Calculated properties

HSE06 gives o-Zr3N4 a formation enthalpy of -1.7 eV atom⁻¹.

revTPSS predicts that MoRu5 (Cmmm) has a volume of 14 Å^3/atom.